First-principles data

| Crystal | Space group | Case | Theory | Remark | Work function [eV] |
|---|---|---|---|---|---|
| CuSbSe | Pnma | (010) surface, 10.2 Å film | TASK | - | 4.82 |
| TaNbW6 | Imm2, No. 44 | (100) surface, film thickness 7.9 Å | HSE12s | - | 4.11 |
| Ti2BN | Cmcm, No. 63 | (100) surface, film thickness 7.8 Å | GGA-PBEsol | - | 3.76 |
| Ni2AuSn4 | R-3m, No. 166 | (10-11) surface, film thickness 7.2 Å | r²SCAN | - | 4.42 |
| Hf2STe3 | C2/m, No. 12 | free-standing 2D crystal, 2 layers thick | r2SCAN+D3(BJ) | - | 4.83 |
| LaPt2Ge | Pnma | (100) surface, 3.8 Å film | HISS | - | 3.63 |
| Y4PdZn2Al | - | (10-10) thin film, t_film ≈ 7 Å, surface ∥ parent {211}_cubic, outermost Al → Sn | GGA-PBEsol | - | 3.30 |
| BaSr | - | (001) film, about 10 Å thick, with La for the outermost Sr | PBEsol+SOC | - | 2.45 |
| Co2Pt | Pnma, No. 62 | (100) surface, film thickness 10.3 Å | LDA | - | 4.85 |
| indium(III) antimonide (InSb) | - | (110) thin film, ca. 8 Å thick, outermost antimony exchanged for arsenic | SCAN+rVV10 | - | 4.87 |
| NbWS3Se | - | neutral S_Se center in a sheet, supercell of 36 atoms | r²SCAN | doubtful | 6.01 |
| La2PdCu | Amm2, No. 38 | (010) surface, film thickness 5.9 Å | r²SCAN | - | 3.18 |
| Mn3Cu4Ge2 | - | (10-10) thin film, around 12 Å in thickness, indices relative to the ordered structure's axes, outermost Cu exchanged for Pd | HSE | - | 4.41 |
| TaNb2C3 | P4/nmm, No. 129 | (100) surface, film thickness 4.7 Å | GGA-PBEsol | - | 4.12 |
| SrLa2 | I4/mmm | (110) surface, 13.2 Å film | AM05 | - | 1.56 |
| MgTiAuAg | F-43m, No. 216 | (110) surface, film thickness 11.4 Å | r2SCAN+rVV10 | - | 4.17 |
| CaIrFeGe2 | I-4m2, No. 119 | (100) surface, film thickness 4.1 Å | r²SCAN | - | 3.88 |
| Ti5FeN6 | C2/m | (010) surface, 4.5 Å film | GGA-PBEsol | not the ground state | 3.51 |
| HfZr4Zn5 | P4/mmm, No. 123 | (110) surface, film thickness 4.6 Å | r²SCAN | - | 3.95 |
| MgScGa | F-43m | (110) surface, 6.8 Å film | r²SCAN | - | 3.91 |
| hexagonal Laves phase MgIr2 | - | (10-10) surface, film thickness 8.9 Å | optPBE-vdW | - | 4.33 |
| NaRhS2 | P-3m1 | (11-20) surface, 5.4 Å film | LDA | - | 4.76 |
| ScAu8Ga2 | P-1 | (001) surface, 14.8 Å film | HSE | - | 4.59 |
| Au6InSn3 | Cmc21, No. 36 | (110) surface, film thickness 13.9 Å | r²SCAN | - | 4.50 |